DFT results

Formula & Space group & System & Theory & Remark & Formation enthalpy [eV/atom] \\
\hline
rhombohedral Ga$_{7}$N$_{2}$P$_{4}$As & R3m, #160 & - & MACE-MPA-0 (machine-learned potential) & - & -0.26 \\
monoclinic BaSr$_{2}$NiS$_{3}$O & C2/c, #15 & - & GAM & doubtful: it includes the strain energy of another functional's geometry & -1.32 \\
monoclinic MgCd$_{2}$BiClI$_{2}$ & Pm, #6 & - & r2SCAN+SOC & - & -0.78 \\
K2Mg2SbP & P4mm & 1 + 1 superlattice & r²SCAN & - & -0.74 \\
trigonal indium gallium aluminum nitride In$_{2}$GaAl$_{3}$N$_{6}$ & P3m1, #156 & - & PET-OMat-S (machine-learned potential) & - & -0.71 \\
Rb₂KP & #225 & - & PET-OMat-S+D3(BJ) (machine-learned potential) & - & -0.15 \\
tetragonal strontium silver phosphide SrAg$_{2}$P$_{4}$ & I4/mmm, #139 & - & mBEEF & doubtful: it includes the strain energy of another functional's geometry & -0.23 \\
monoclinic Sn$_{3}$S$_{5}$Se & Cm, #8 & - & rVV10 & - & -0.46 \\
rhombohedral Ba$_{3}$Ca$_{3}$Bi$_{2}$SbH$_{3}$ & R32, #155 & - & GGA-PBEsol & - & -0.81 \\
trigonal rubidium lutetium scandium sulfide Rb$_{2}$LuScS$_{4}$ & P$\bar{3}$m1, #164 & - & optB88-vdW & - & -2.12 \\
K2LaBiTe4 & P2/m & - & r²SCAN & - & -1.24 \\
hexagonal Ti-Pt-Cu compound TiPtCu & P$\bar{6}$m2, #187 & - & r2SCAN+SOC & - & -0.53 \\
Au2AgInSb & P3m1 & - & PET-OMat-S (machine-learned potential) & - & -0.07 \\
monoclinic LiO$_{2}$Cl & C2/c, #15 & - & GGA-PBEsol & - & -0.76 \\
rhombohedral Sr-Mg-Pt compound SrMg$_{2}$Pt & R3m, #160 & - & r²SCAN & - & -0.54 \\
HfZrV2Ge2 & I4mm & - & HSE & - & -0.77 \\
tetragonal Zn$_{4}$BiTeSBr & I$\bar{4}$m2, #119 & - & GGA-PBEsol & - & -0.18 \\
orthorhombic hafnium molybdenum carbide Hf$_{3}$MoC$_{4}$ & Pmmm, #47 & - & GGA-PBEsol & - & -0.74 \\
A15 Nb$_{3}$Rh & - & - & LAK & doubtful: it includes the strain energy of another functional's geometry & -0.26 \\
NaZrAsO5 & C2/c & - & AM05 & - & -2.17 \\
tetragonal W-Ti-Al compound W$_{5}$TiAl$_{2}$ & P$\bar{4}$m2, #115 & - & GGA-PBEsol & - & -0.13 \\
tetragonal W-Pt-Cu compound WPt$_{2}$Cu & P4/mmm, #123 & - & HSE & - & -0.31 \\
dolomite-type CdMgC$_{2}$O$_{6}$ & - & - & LDA & - & -2.03 \\
hexagonal Ba-Sr-Au compound BaSrAu$_{4}$ & P6/mmm, #191 & - & rMS-RPBEl & doubtful: it includes the strain energy of another functional's geometry & -0.73 \\